When Hf5O2N5 (C2/m, monoclinic) is calculated with r²SCAN, the average volume per atom is 11.6 Å3/atom.
We ran HSE06 on FrPbSb (C2/m, monoclinic) and found that its calculated band-gap energy is 0.00 eV.
When HgZnCl2 (I4/mcm) is calculated with r2SCAN+rVV10, the E_above_hull is 160 meV/atom, the cohesive energy is 2.17 eV per atom, the theoretical density is 4.54 g/cm³ and the formation energy with SOC is -0.892 eV per atom.
When Nb3Se5Cl7 (P21/m) is calculated with HSE06, the calculated band-gap energy is 2.00 eV. When it is measured, the band gap is 1.49 eV (monoclinic, 300 K).
When SbB2O4F (P3_2, trigonal) is calculated with r²SCAN, the mean Bader effective charge QB of Sb is 2.11 e, the mean Bader effective charge QB of B is 2.45 e, the mean Bader effective charge QB of O is -1.53 e and the mean Bader effective charge QB of F is -0.87 e.
When Sc6RuGe2 (P-62m) is calculated with r²SCAN, the dip position in the reflection spectrum is 650 nm and the reflectivity at the dip is 39 %.
We ran r²SCAN on NiIr2Pd (R-3m, rhombohedral) and found that its imaginary part of the interband dielectric function at 3 eV is 15 and its imaginary part of the interband dielectric function at 5 eV is 5.3.
When NbRuIrZn (F-43m, cubic) is calculated with r²SCAN, the density of states at the Fermi level with spin-orbit coupling is 0.06 per eV per atom and the binding energy per atom relative to free atoms (SOC included) is 5.58 eV per atom.
When AuF2 (I4/mcm, tetragonal) is calculated with HSE06, the calculated band-gap energy is 1.86 eV.
When Y3BiSe2 (P-3m1, trigonal) is calculated with r2SCAN+rVV10, the mean Bader effective charge QB of Y is 1.68 e, the mean Bader effective charge QB of Bi is -1.71 e and the mean Bader effective charge QB of Se is -1.67 e.
When CuSnAs2 (Pmn2_1, orthorhombic) is calculated with r²SCAN, the imaginary part of the interband dielectric function at 0.5 eV is 27, the imaginary part of the interband dielectric function at 0.75 eV is 22, the imaginary part of the interband dielectric function at 1 eV is 11, the imaginary part of the interband dielectric function at 1.25 eV is 12, the imaginary part of the interband dielectric function at 1.5 eV is 14 and the imaginary part of the interband dielectric function at 2 eV is 11.
When LiLa(CO3)2 (C2/c) is calculated with r²SCAN, the bulk modulus B is 97 GPa.
When Ba4SbAsO (Cmcm) is calculated with HSE06, the calculated band-gap energy is 1.20 eV.
We ran r2SCAN+rVV10 on Ba2YSe3 (P-3m1, trigonal) and found that its ρλ along the worst axis is 111 ×10⁻¹⁶ Ω m².
We ran r²SCAN on LiPd2In (I4/mmm) and found that its CIE 1976 lightness is 82, its CIELAB a* is 3, its CIELAB b* is 7 and its chroma in the CIE L*a*b* colour space is 8.
When Zn2PtO4 (P4_322, tetragonal) is calculated with r²SCAN, the average electron effective mass is 1.00 mₑ.